First-principles data

K2PdNiH6 (P-3m1) was studied in MACE-MPA-0 (machine-learned potential), where its formation energy equals -0.27 eV per atom.

PbAl2ZrO6 (R32) was studied in r2SCAN+rVV10, where its formation energy equals -2.86 eV per atom.